First-principles data

Cs2PdBrCl3 in Amm2, no. 38 | r2SCAN+rVV10 | electric field gradient V_zz at Cs 4.70 ×10²¹ V/m² | asymmetry parameter η of the Cs EFG tensor 0.76 | Cs NQCC (absolute value) 0.390 MHz | highest zero-field quadrupole resonance frequency of the Cs nuclei 0.078 MHz | electric field gradient V_zz at Br 39.4 ×10²¹ V/m² | asymmetry parameter η of the Br EFG tensor 0.16
Cu3B2P2O9(HPO4)(OH)2 in Cc, no. 9 | r2SCAN+U | formation energy -1.9 eV atom⁻¹
Rb2GdYTe4 in P-3m1, no. 164 | r2SCAN+rVV10 | m_e* in the ab plane 0.57 m0 | c-axis electron effective mass 0.76 m0
Ba2Ag4Ga3Al in P-4m2, no. 115 | r2SCAN meta-GGA | plasma frequency 4.21 eV | rms Fermi velocity ⟨v_F²⟩^(1/2) 5.14 ×10⁵ m/s | resistivity–mean free path product (ρλ) 15.4 ×10⁻¹⁶ Ω m² | smallest principal plasma frequency 2.63 eV | ħω_p (max) 4.81 eV | product of bulk resistivity and mean free path (ρ_0λ) along the optimal axis 11.7 ×10⁻¹⁶ Ω m²
Ca3Mg2Au3 in P6_3/mcm, no. 193 | r2SCAN meta-GGA | Mg NQCC (absolute value) 2.36 MHz | highest zero-field quadrupole resonance frequency of the Mg nuclei 0.707 MHz
TbCo2In in Pmma, no. 51 | r2SCAN meta-GGA | mean atomic volume 18 Å³ per atom
CsTlSnO3 in C2/c, no. 15 | r2SCAN shifted to the HSE06 gap | RI (long-wavelength limit) 1.97 | optical permittivity ε_opt 3.89 | RI at 589 nm 2.06 | birefringence Δn at long wavelengths 0.148 | birefringence at a wavelength of 589 nm 0.185 | V_d 15
YZnAl4 in Cmcm, no. 63 | r2SCAN meta-GGA | orbital-resolved DOS at E_F for Y 4d (eV⁻¹ per Y atom) 0.66 | orbital-resolved DOS at E_F for Zn 3d (eV⁻¹ per Zn atom) 0.017 | orbital-resolved DOS at E_F for Al 3p (eV⁻¹ per Al atom) 0.23